First-principles data

compound; system; theory; remark; classical capture barrier from the configuration-coordinate curves (hole capture at charge +3) [eV]; Marcus capture barrier (hole capture at charge +3) [eV]
baddeleyite-type HfO₂; interstitial Rh atom (Rhᵢ), total magnetization (μB): 1 for q = +4, 0 for q = +3; DD-r²SCAN; "an unsure charge correction; the host also self-traps holes; such barriers missed their lab check, and real ones can be far lower"; 0.02; 0.02